Computed values

[rev-vdW-DF2] Ir(CH₂CHCH) adspecies on the Si-terminated (011) surface of IrSi (cell axes b < a < c): shortest Ir–Si bond length between adsorbate and surface = 2.29 angstrom, shortest Ir_ads–Ir_surf distance = 2.66 angstrom, shortest C–Si bond length between adsorbate and surface = 1.88 angstrom, shortest C–Ir bond length between adsorbate and surface = 2.17 angstrom, maximum C–H bond distance in the adsorbate = 1.10 angstrom, maximum Ir–C bond distance in the adsorbate = 2.36 angstrom